HSE06 (relaxed in HSE06) predicts that O_i in a-In-Ga-Zn-O (In:Ga:Zn = 1:4:1) (site with a peroxide configuration at q = 0, one O bonded to two In (2.19, 2.19 Å), the other to Ga (1.87 Å) and In (2.27 Å)) (remark: a learned potential made the glass; not checked against measurements, and a related check on crystals missed; one site in one model; includes a lasting rearrangement of the glass; a lower form of another sort isn't counted) has an effective correlation energy U of -0.75 eV.
HSE06//r²SCAN+rVV10 predicts that the reaction O(surface) + Cl2(g) → 2 Cl(surface) + 1/2 O2(g) on structurally rearranged, initially clean (001) face of monoclinic HfO2 with 5.7 oxygen atoms per square nanometer each replaced by 2 Cl (1.05 nm² supercell) (remark: not checked against measurements; a rebuilt layer, which a real surface needn't reach) has an avg. reaction energy, zero to current coverage of -0.49 eV.